Computed values

MS1 run on TaWMo2N4 (C2), neutral C interstitial, 24-atom cell finished: average DOS within approximately ±0.4 eV of the Fermi level = 0.387 states/eV per atom
hybrid DFT (HSE06) run on AlPd3 (P4/mbm, tetragonal), Au-on-Pd substitution (Au_Pd) (site 1 of 3), 1 in 24 finished: average DOS within approximately ±0.4 eV of the Fermi level = 0.356 states/eV per atom
hybrid DFT (HSE06) run on GaZn3Nb2 (R-3m, rhombohedral) finished: average DOS within approximately ±0.4 eV of the Fermi level = 0.330 states/eV per atom
DFT-PBEsol run on Ni4Pt4Fe5 (P-1, triclinic), Co-on-Fe substitution (Co_Fe) (next to 4 Fe, 3 Ni and 5 Pt), 1 in 10 finished: average DOS within approximately ±0.4 eV of the Fermi level = 1.099 states/eV per atom, spin polarisation near the Fermi level = -41.72 %, net spin magnetisation per cell = 34.52 Bohr magnetons, maximum atom-resolved spin moment = 2.836 Bohr magnetons
DFT (r2SCAN) run on Sn7CdO8 (Pmm2, orthorhombic), neutral H interstitial defect (H_i), 32-atom cell finished: average DOS within approximately ±0.4 eV of the Fermi level = 0.079 states/eV per atom
optB86b-vdW run on Cr2Mo3W3N8 (P3m1, trigonal) finished: average DOS within approximately ±0.4 eV of the Fermi level = 0.519 states/eV per atom
DFT-PBEsol run on Ta3NbSe3S3 (Pm) finished: average DOS within approximately ±0.4 eV of the Fermi level = 0.407 states/eV per atom, Hill shear modulus = 54.39 GPa, Young's modulus E in the Hill approximation = 137.3 GPa, ω_max(Γ) of the simulation cell = 403.0 cm-1, mixing energy relative to Nb4Se3S3 and Ta4Se3S3 in the Pm structure = -3.280 meV per atom, ν (Hill average) = 0.262
vdW-DF-cx run on Si7C4Ge3 (P1, triclinic), neutral Li interstitial defect (Li_i), 28-atom cell finished: average DOS within approximately ±0.4 eV of the Fermi level = 0.129 states/eV per atom
hybrid DFT (HSE06) run on Sn3Ti5 (P63/mcm, hexagonal), Si-on-Ti substitution (Si_Ti) (8-fold site), 1 in 20 finished: average DOS within approximately ±0.4 eV of the Fermi level = 0.513 states/eV per atom
SOGGA run on UIr2 (Fd-3m), La substituting for U, 1 in 8 finished: average DOS within approximately ±0.4 eV of the Fermi level = 1.621 states/eV per atom, spin polarisation near the Fermi level = 32.02 %, maximum atom-resolved spin moment = 1.206 Bohr magnetons
BEEF-vdW run on β-W-type InNb3, Ti-on-Nb substitution (Ti_Nb), 1 in 24 (remark: doubtful: the cells may differ in a second way, such as a distortion that only some of them made, so their differences needn't come from the stated change) finished: average DOS within approximately ±0.4 eV of the Fermi level = 1.265 states/eV per atom
DFT-PBEsol run on ZnRu6Si5 (C2/m, monoclinic), As-on-Si substitution (As_Si) (site 1 of 3), 1 in 10 finished: average DOS within approximately ±0.4 eV of the Fermi level = 0.307 states/eV per atom
DFT (r2SCAN) run on Hf4S4SeTe3 (P3m1, trigonal), O-on-S substitution (O_S) (site 2 of 4), 1 in 12 finished: average DOS within approximately ±0.4 eV of the Fermi level = 0.217 states/eV per atom
hybrid DFT (HSE06) run on Hf3Sb (P1, triclinic) finished: average DOS within approximately ±0.4 eV of the Fermi level = 0.464 states/eV per atom
DFT (r2SCAN) run on W13Ta3 (Amm2, orthorhombic), Nb-on-Ta substitution (Nb_Ta) (next to 2 Ta and 6 W), 1 in 6 finished: average DOS within approximately ±0.4 eV of the Fermi level = 0.370 states/eV per atom
DFT-PBEsol run on RhIr (Pmmn, orthorhombic) finished: average DOS within approximately ±0.4 eV of the Fermi level = 1.079 states/eV per atom